Crystal & Space group & Theory & Remark & Result \\
\hline
monoclinic K$_{4}$P$_{2}$S$_{6}$ & P2$_{1}$/c, #14 & r2SCAN+rVV10 & - & C44 13.4 GPa; C55 9.1 GPa; C66 7.5 GPa; C15 -0.1 GPa; C25 1.2 GPa; C35 2.8 GPa \\
orthorhombic RbBCl$_{3}$ & Pnnm, #58 & r2SCAN + SOC & - & valence-band spin splitting 0.00 meV; valence-band spin-splitting coefficient α 0.00 eV Å; conduction-band spin splitting 0.00 meV; conduction band spin splitting parameter α$_{c}$ 0.00 eV Å \\
rhombohedral V$_{7}$Fe$_{6}$ & R-3m, #166 & r²SCAN & - & net magnetic moment μ 0.68 μB/atom \\
lithium cerium aluminum hydride Li2CeAlH8 & P-1, triclinic & r²SCAN & - & volume per atom 9.3 Å3/atom \\
triclinic C$_{12}$H$_{14}$Cl$_{2}$O$_{5}$S & P-1, #2 & r2SCAN+rVV10 & - & volume per atom 10.2 Å3/atom \\
monoclinic Cs$_{4}$PuF$_{7}$ & C2/m, #12 & r²SCAN & - & magnitude of m$_{s}$(Pu) with SOC 4.19 μB; total spin moment (SOC included) 4.86 μB per formula unit \\
tetragonal Ca$_{2}$FeCoB$_{2}$ & P-4m2, #115 & r2SCAN+rVV10 & - & calcium electric field gradient (V$_{zz}$) -2.69 ×10²¹ V/m²; calcium electric field gradient (EFG) asymmetry parameter 0.34; modulus of the calcium nuclear quadrupole coupling e²Qq/h 2.66 MHz; highest nuclear quadrupole resonance frequency of calcium 0.563 MHz; iron electric field gradient (V$_{zz}$) 6.44 ×10²¹ V/m²; iron electric field gradient (EFG) asymmetry parameter 0.00 \\
orthorhombic NiAu$_{3}$Zn & Cmcm, #63 & r²SCAN & - & ρλ along the worst axis 10.4 ×10⁻¹⁶ Ω m² \\
tetragonal Mg$_{2}$Ir$_{5}$InSi$_{2}$ & P4/mbm, #127 & r²SCAN & - & width of the hyperbolic region 0.00 eV; avg. Im ε$_{inter}$ for λ from 800 to 2500 nm 36 \\
rhombohedral ordered LiCd$_{0.5}$Zn$_{0.5}$P & R3m, #160 & r²SCAN & - & volume per atom 17.2 Å3/atom \\
triclinic BaSbF$_{7}$ & P-1, #2 & r2SCAN shifted to the HSE06 gap & - & direct absorption onset at α = 1 μm⁻¹ 6.11 eV; theoretical absorption onset relative to the band gap 0.44 eV; direct absorption onset at α = 10 μm⁻¹ 8.22 eV; coefficient of direct absorption for 589 nm light 0.00 per μm; ideal solar cell efficiency for a 0.5 μm thick absorber with direct absorption only 0.0 % \\
tetragonal Mg$_{2}$IrAu & I4/mmm, #139 & r²SCAN & - & unscreened plasma frequency 6.58 eV; √⟨v_F²⟩ 10.6 ×10⁵ m/s; λ × ρ$_{0}$ 12.5 ×10⁻¹⁶ Ω m²; lowest plasma frequency ω$_{p}$ 6.18 eV; highest plasma frequency ω$_{p}$ in any direction 7.29 eV; resistivity–mean free path product along the best axis 9.51 ×10⁻¹⁶ Ω m² \\
monoclinic CdSb$_{2}$O$_{4}$ & C2/m, #12 & r2SCAN+rVV10 & - & intralayer electron effective mass 0.60 m_0; electron effective mass m$_{n}$* (density of states) 2.0 m_0; effective DOS N$_{c}$ (T = 300 K) 7.1e+19 cm⁻³; spacing of the two lowest CBs 0.22 eV; hole effective mass m$_{p}$* 1.2 m_0; effective hole mass in the layer plane 0.82 m_0 \\
hexagonal Co$_{2}$ZrSn & P6$_{3}$/mmc, #194 & r²SCAN & - & modulus of the zirconium nuclear quadrupole coupling e²Qq/h 8.44 MHz; highest nuclear quadrupole resonance frequency of zirconium 2.50 MHz; tin electric field gradient (V$_{zz}$) 14.1 ×10²¹ V/m²; tin electric field gradient (EFG) asymmetry parameter 0.01 \\
orthorhombic La$_{4}$AlSi$_{3}$ & Pmm2, #25 & r²SCAN & - & formation energy -0.73 eV/atom \\
C4H6AgN3 & Pna21 & r2SCAN+rVV10 & - & formation energy -0.02 eV/atom \\
tetragonal CaSnO$_{2}$S & P4mm, #99 & r²SCAN & - & electron effective mass m$_{n}$* (density of states) 0.21 m_0; effective DOS N$_{c}$ (T = 300 K) 2.3e+18 cm⁻³; spacing of the two lowest CBs 3.83 eV; hole effective mass m$_{p}$* 1.3 m_0; valence-band density-of-states effective mass 4.9 m_0; N$_{V}$ (300 K) 2.7e+20 cm⁻³ \\
monoclinic La$_{2}$MnO$_{6}$ & C2/c, #15 & r2SCAN+U & - & average manganese spin moment with its induced spin polarisation included 1 μB \\
tetragonal La$_{3}$AcCu$_{2}$O$_{8}$ & P4mm, #99 & r²SCAN & - & magnitude of m$_{s}$(Cu) with SOC 0.47 μB \\
orthorhombic Mg$_{3}$Pt$_{3}$Al & Cmmm, #65 & r²SCAN & - & unscreened plasma frequency 5.49 eV; √⟨v_F²⟩ 7.96 ×10⁵ m/s; λ × ρ$_{0}$ 14.2 ×10⁻¹⁶ Ω m²; lowest plasma frequency ω$_{p}$ 4.23 eV; highest plasma frequency ω$_{p}$ in any direction 6.53 eV; resistivity–mean free path product along the best axis 10.6 ×10⁻¹⁶ Ω m² \\
orthorhombic Sr$_{2}$Ni$_{2}$Cu & Immm, #71 & r²SCAN & - & width of the hyperbolic region 0.00 eV; avg. Im ε$_{inter}$ for λ from 800 to 2500 nm 27 \\
AgAu5Sn6 & C2/m & r²SCAN & - & formation energy -0.03 eV/atom \\
Ca5YS6 & C2/m & r²SCAN & metallic, and in good metals electrons carry most of the heat & bulk modulus divided by modulus of rigidity 1.43; longitudinal acoustic velocity 6.62 km s⁻¹; transverse acoustic velocity 3.98 km s⁻¹; Debye-averaged speed of sound 4.41 km s⁻¹; Θ$_{D}$ 464 K; κ$_{L}$,min 1.0 W/(m·K) \\
orthorhombic CsGdMnO$_{3}$ & Cmcm, #63 & r2SCAN+U & - & net magnetic moment μ 0.00 μB/atom \\
hexagonal LiFe$_{6}$Ge$_{6}$ & P6/mmm, #191 & r²SCAN & - & Fe–Ge nearest-neighbor distance 2.48 Å; first-neighbor distance r(Ge–Ge) 2.56 Å; Li–Ge nearest-neighbor distance 2.75 Å \\
tetragonal CuAl$_{2}$ & I4/mmm, #139 & r²SCAN & - & interband part of Im ε(ω) at a photon energy of 3 eV 12; interband part of Im ε(ω) at a photon energy of 5 eV 4.8 \\
Sr3Ca2Mg & Cmmm & r²SCAN & - & C11 28.5 GPa; C12 5.2 GPa; C13 14.4 GPa; C22 26.5 GPa; C23 15.0 GPa; C33 16.8 GPa \\
Mg2Co5B4 & Fmmm & r²SCAN & - & unscreened plasma frequency 2.73 eV; √⟨v_F²⟩ 3.55 ×10⁵ m/s; λ × ρ$_{0}$ 25.5 ×10⁻¹⁶ Ω m²; lowest plasma frequency ω$_{p}$ 1.75 eV; highest plasma frequency ω$_{p}$ in any direction 3.42 eV; resistivity–mean free path product along the best axis 16.8 ×10⁻¹⁶ Ω m² \\
monoclinic BaAu$_{11}$Si & C2/m, #12 & r²SCAN & - & electronic density of states at the Fermi level N(E$_{F}$) 0.25 per eV per atom \\
K2Sc2SnSe6 & C2/m & r2SCAN+rVV10 & - & potassium electric field gradient (V$_{zz}$) -1.86 ×10²¹ V/m²; potassium electric field gradient (EFG) asymmetry parameter 0.03; modulus of the potassium nuclear quadrupole coupling e²Qq/h 2.72 MHz; highest nuclear quadrupole resonance frequency of potassium 1.36 MHz; scandium electric field gradient (V$_{zz}$) -0.19 ×10²¹ V/m²; scandium electric field gradient (EFG) asymmetry parameter 0.63 \\
orthorhombic Cr$_{5}$Ir$_{6}$Ga & Immm, #71 & r²SCAN & - & electronic density of states at the Fermi level N(E$_{F}$) 0.87 per eV per atom \\
triclinic C$_{32}$H$_{30}$N$_{4}$O$_{10}$ & P-1, #2 & r2SCAN+rVV10 shifted to the HSE06 gap & - & refractive index at 589 nm for light polarized at 27° to a 1.57; refractive index n for 589 nm light polarised at 17° to the c axis 1.91; real part of the refractive index at 589 nm with the electric field 43° off the b axis 2.11 \\